First-principles data

According to r²SCAN+rVV10, AgCdCl6 in P-1 has a hole eff. mass (19° from ab-plane normal) of 4.1 mₑ and a mh* (19° from b) of 8.0 mₑ. At the r²SCAN+rVV10 level, Cu2Se3O6 in P-1 shows a mh* (3° from b) of 3.1 mₑ, a hole effective mass mh* at 2° from the (100) normal of 6.6 mₑ and a hole eff. mass (3° from ab-plane normal) of 44 mₑ. According to r²SCAN, Cs2Cu(SeO4)2 in P-1 has a hole effective mass along the a axis of 9.3 mₑ. At the r²SCAN level, Sc4OsCl4 in C2/c shows a hole effective mass along [001] of 1.3 mₑ, a mh* along b of 31 mₑ and a hole effective mass along the a axis of 32 mₑ. According to r²SCAN+U+rVV10, CdCl2-type nickel dichloride has a hole effective mass mh* in the (001) plane of 1.7 mₑ. According to r²SCAN, Li2W2O7 in P-1 has a hole effective mass at 5° from [101] of 3.8 mₑ, a hole effective mass mh* at 30° from the (100) normal of 15 mₑ and a mh* (16° from b) of 29 mₑ. According to r²SCAN+rVV10, K5PtO2Te in P4/mmm has a hole effective mass mh* in the (001) plane of 8.2 mₑ. At the r²SCAN level, CaRuF5 in P21/c shows a hole effective mass along [001] of 2.9 mₑ. According to r²SCAN+rVV10, Tl2SnTeO6 in P-31c has a hole effective mass mh* in the (001) plane of 0.85 mₑ and a hole effective mass along [001] of 0.63 mₑ. According to r²SCAN+rVV10, KNa2PS4 in I-42m has a hole effective mass mh* in the (001) plane of 2.2 mₑ and a hole effective mass along [001] of 1.6 mₑ. At the r²SCAN level, Pu2Cl2F3 in C2/m shows a hole effective mass along the a axis of 7.8 mₑ. At the r²SCAN+rVV10 level, CH3NH3SnBr3 in Pm shows a mh* along b of 0.098 mₑ, a hole effective mass at 20° from [10−1] of 0.11 mₑ and a hole effective mass at 19° from [101] of 0.18 mₑ.